{"compound": "Ga3AlSb4", "space_group": "Cm", "method": "PBEsol", "⟨d_NN⟩ (Sb site, 4-fold coordination) [Å]": 2.651}
{"compound": "rock-salt ScS", "method": "r2SCAN", "electronic DOS in a window of about ±0.2 eV centered on the Fermi energy [states/eV per atom]": 0.518, "average Fermi velocity [10⁵ m/s]": 7.493}
{"compound": "GeSnO4", "space_group": "Cmmm", "method": "SevenNet-0+D3(BJ) (machine-learned potential)", "remark": "without LO-TO splitting", "maximum zone-center phonon frequency (no LO-TO splitting) [cm⁻¹]": 776}
{"compound": "VHI", "space_group": "P63/mmc", "method": "PBE", "electronic DOS in a window of about ±0.2 eV centered on the Fermi energy [states/eV per atom]": 1.242, "spin polarisation near the Fermi level [%]": 100, "maximum local spin moment [μ_B]": 2.466}
{"compound": "monoclinic Pb6C5", "space_group": "C2/m", "method": "PBEsol", "⟨d_NN⟩ (Pb site, 5-fold coordination) [Å]": 2.509}
{"compound": "MnCl3", "system": "freestanding sheet", "method": "LDA", "net magnetization [μB/atom]": 0.25}
{"compound": "CrFeBr6", "system": "freestanding sheet, ε_biax = +0.8% in plane", "method": "revPBE", "remark": "not the ground state", "electron affinity [eV]": 5.91}
{"compound": "tetragonal RuCoAl2", "space_group": "P4/mmm", "method": "r2SCAN", "electronic DOS in a window of about ±0.2 eV centered on the Fermi energy [states/eV per atom]": 0.465, "average Fermi velocity [10⁵ m/s]": 4.582}
{"compound": "trigonal GaAl2PAs2", "space_group": "P3m1", "method": "PBE", "remark": "without LO-TO splitting", "maximum zone-center phonon frequency (no LO-TO splitting) [cm⁻¹]": 397}
{"compound": "tetragonal CuSe", "space_group": "P4/nmm", "method": "PBE", "remark": "doubtful: it includes the strain energy of another functional's geometry", "relative total energy (P63/mmc phase taken as zero) [meV atom⁻¹]": 50.98}
{"compound": "cubic Li3SrAlTe4", "space_group": "P-43m", "system": "+2% (001) biaxial strain, out-of-plane dimension fixed", "method": "r2SCAN", "directional harmonic mean hole mass ⟨1/m_h*⟩⁻¹ [m0]": 0.849}
{"compound": "NaGaSTe", "space_group": "R3m", "method": "PBEsol", "formation energy from the elements [eV/atom]": -0.65}